Calculated properties

## N dangling bond (backed by two Si) near the interface of SiO2 on Si3N4 (model 2), at a depth of 2.9 Å in amorphous Si3N4 from interface 2
HSE06 hybrid DFT results
remark: one site in one model; this method missed its lab check
ε(0/-1) − E_VBM, a-Si3N4: 1.08 eV